Computed values

formula	case	method	remark	result
Ge(111), with one H on each top Ge atom	etch step (*Ge)SiBr3 + H2O(g) → *GeH + SiBr3(OH)(g) (H2O breaking the last Si-Ge back bond), 1.25 nm² cell	HSE06-D3(BJ)//r²SCAN+rVV10 with a ωB97M-V cluster correction	not checked against measurements	E_ads = E(surface + reactant) − E(surface) − E(reactant) -0.19 eV; energy of the separated products relative to the separated reactants -0.20 eV; adsorbed product complex energy with respect to the isolated reactants -0.64 eV; desorption energy E_des of the volatile product 0.44 eV
amorphous SiO2 with 4.1 F per nm²	etch step (*O)SiF3 + H2O(g) → *OH + SiF3(OH)(g) (H2O breaking the last Si-O back bond; once the site has reacted with 2 HF), at the Si that starts bonded to F at 1.56, F at 1.57, F at 1.57 and O at 1.60 Å, whose 1.60 Å bond breaks, 1.45 nm² cell	HSE06-D3(BJ)//r²SCAN+rVV10	not checked against measurements; one patch of a glass that a learned potential made; one site of one small amorphous model; the surface is metastable, as it has a lower form	E_ads = E(surface + reactant) − E(surface) − E(reactant) -0.56 eV; energy of the separated products relative to the separated reactants 0.34 eV; adsorbed product complex energy with respect to the isolated reactants -0.24 eV; desorption energy E_des of the volatile product 0.58 eV
pristine AlN(101̄0) surface	reaction TiCl4 → TiCl3* + Cl* (dissociative adsorption), in-plane supercell area 0.93 nm²	HSE06-D3(BJ)//r²SCAN+rVV10	not checked against measurements; other bonds change too; that state lies past the path's highest saddle	adsorption energy before reaction, E(adsorbed) − E(separated) -4.35 eV
OH/Si(111) at 1 ML coverage (one OH on every topmost Si)	etch step (*Si)3Si(OH) + HCl(g) → (*Si)2SiCl(OH) + *SiH (HCl breaking the Si-Si back bond), A_cell = 1.15 nm²	HSE06-D3(BJ)//r²SCAN+rVV10	not checked against measurements; a proton is already shared or passed in the adsorbed state	E_ads = E(surface + reactant) − E(surface) − E(reactant) -0.53 eV
(2×1) Si₀.₅Ge₀.₅(100) with one hydrogen atom chemisorbed on each atom of the surface dimers	etch step (*Ge)(*Si)(*SiH)GeH + H2O(g) → (*Ge)(*SiH)GeH(OH) + *SiH (H2O breaking the Ge-Si back bond), at the reacting Ge, whose initial neighbours H, Si, Si and Ge sit at 1.54, 2.40, 2.46 and 2.44 Å, with cleavage of the 2.40 Å bond, lateral cell area 1.22 nm²	r²SCAN+rVV10	not checked against measurements; one random arrangement of the alloy	E_ads = E(surface + reactant) − E(surface) − E(reactant) -0.25 eV; ΔE (separated reactants → product) 0.61 eV
clean GaAs(110)	etch step COF2(g) → COF (on 1 As) + F (on 1 Ga) (COF2 breaking its C-F bond), A_cell = 1.35 nm²	rev-vdW-DF2//r²SCAN+rVV10	not checked against measurements	E_ads = E(surface + reactant) − E(surface) − E(reactant) -0.34 eV; ΔE (separated reactants → product) -0.91 eV
β-Si3N4(0001) with 6.0 NH2 and 6.0 NH per nm²	reaction N-H* + Cu(hfac)2 → N-Cu(hfac)* + Hhfac (first ligand exchange), 1.50 nm² cell	RPBE//r²SCAN+rVV10	not checked against measurements	adsorption energy before reaction, E(adsorbed) − E(separated) 0.34 eV; overall reaction energy, from separated reactants to separated products 0.89 eV; energy of the separated products relative to the separated reactants, at the best site found 0.67 eV; product-complex energy relative to the separated reactants (products adsorbed, not yet desorbed) 1.24 eV; energy of desorption of the gaseous product -0.35 eV
fluorinated monoclinic HfO₂(1̄11) surface at a F coverage of 18.3 nm⁻²	ligand transfer F* + Htfac → tfac* + HF (tfac = trifluoroacetylacetonate), which hands tfac to a top Hf atom (originally bonded to 5 F and 3 O), 1.31 nm² slab cell	r²SCAN+rVV10	not checked against measurements; the starting site has a lower form; the surface is metastable, as it has a lower form	E_ads of the reactant prior to reaction (more negative = stronger binding) -1.11 eV; net reaction energy including product desorption, relative to the separated reactants -0.28 eV; final-state energy before desorption, relative to the separated reactants 0.47 eV
(0001) face of 4H-SiC with one hydrogen atom bonded to every surface silicon atom	etch step (*C)3Si• + COF2(g) → (*C)3SiF + COF(g) (the dangling bond taking F from COF2), A_cell = 0.98 nm²	HSE06-D3(BJ)//r²SCAN+rVV10	not checked against measurements; on the hexagonally stacked one of this polytype's two terraces	E_ads = E(surface + reactant) − E(surface) − E(reactant) -0.16 eV; energy of the separated products relative to the separated reactants -1.23 eV; adsorbed product complex energy with respect to the isolated reactants -1.39 eV; desorption energy E_des of the volatile product 0.16 eV
NH₂/OH/NH-terminated a-Si₂N₂O (1.7, 3.4 and 3.4 groups/nm², respectively)	etch step (*N)(*O)2Si(OH) + H2O(g) → (*N)(*O)Si(OH)2 + *OH (H2O breaking the Si-O back bond, with a neighbouring group of the surface as the proton's relay), at the silicon atom originally bound to oxygen at 1.62, 1.63 and 1.63 Å and to nitrogen at 1.71 Å, with the 1.63 Å bond being cleaved, 1.18 nm² slab model	HSE06-D3(BJ)//r²SCAN+rVV10	not checked against measurements; one patch of a glass that a learned potential made; one site of one small amorphous model; the surface is metastable, as it has a lower form	E_ads = E(surface + reactant) − E(surface) − E(reactant) -0.93 eV; reaction energy at the most favourable site found (product relative to separated reactants) -0.32 eV
clean GaN(10-10)	reaction CBr4(g) → CBr3* + Br* (dissociative adsorption; CBr3 goes to the Ga atom and Br to the N atom) at two bonded surface atoms (bare Ga and bare N), 1.32 nm² cell	r²SCAN+rVV10	not checked against measurements	adsorption energy before reaction, E(adsorbed) − E(separated) -1.11 eV; reaction energy ΔE, separated reactants → product -1.66 eV
bare a-Al₂O₃	ligand transfer O* + CF4 → O-CF3* + F*, which hands F to a top Al atom (originally bonded to 3 O), 1.11 nm² slab cell	ωB97M-V//r²SCAN+rVV10	not checked against measurements; one patch of a glass that a learned potential made	E_ads of the reactant prior to reaction (more negative = stronger binding) -0.29 eV; ΔE_rxn (separated reactants → product) -2.44 eV